PtCrO2 (#12) was studied in DFT (PBE), where its shortest distance from Cr to its first shell of neighbours equals 1.982 Å and its longest distance from Cr to its first shell of neighbours equals 1.982 Å.
CrTiCN (Cm) was studied in DFT (PBEsol), where its shortest distance from Cr to its first shell of neighbours equals 2.022 Å and its longest distance from Cr to its first shell of neighbours equals 2.102 Å.
KLaCrO3 (#5) was studied in DFT (PBEsol), where its shortest distance from Cr to its first shell of neighbours equals 1.926 Å and its longest distance from Cr to its first shell of neighbours equals 2.004 Å.
Within DFT (PBE), VCrSe2 (#12) is found to have a shortest distance from Cr to its first shell of neighbours of 2.563 Å and a longest distance from Cr to its first shell of neighbours of 3.002 Å.
NaCrO2 (#12) was studied in DFT (PBEsol), where its shortest distance from Cr to its first shell of neighbours equals 2.002 Å and its longest distance from Cr to its first shell of neighbours equals 2.003 Å.
Within DFT-LDA, Hf3Nb3CrN7 (#8) is found to have a shortest distance from Cr to its first shell of neighbours of 1.974 Å and a longest distance from Cr to its first shell of neighbours of 2.232 Å.
Within DFT (PBEsol), CuCo2CrO4 (#12) is found to have a shortest distance from Cr to its first shell of neighbours of 1.881 Å and a longest distance from Cr to its first shell of neighbours of 1.881 Å.